First-principles data

| Formula | Case | Method | Shortest Si–O bond length (central atom to ligand) [Å] | Maximum Si–O distance (central atom to ligand) [Å] | Narrowest O–Si–O angle [degrees] | Largest O–Si–O bond angle [degrees] |
|---|---|---|---|---|---|---|
| gaseous Si(OH)(OMe)2⁻ | singlet, anion of: hydroxodimethoxosilicon | ωB97X-D3(BJ) | 1.729 | 1.766 | 93 | 102 |